* MgAl₂O₄ spinel, Zr_Al center: HSE06 hybrid DFT dNN(Zr–O) at q = +1 2.05 Å, zirconium displacement from the lattice site in the +1 charge state 0.00 Å, dNN(Zr–O) at q = 0 2.09 Å, zirconium displacement from the lattice site in the 0 charge state 0.00 Å, dNN(Zr–O) at q = -1 2.17 Å, zirconium displacement from the lattice site in the -1 charge state 0.08 Å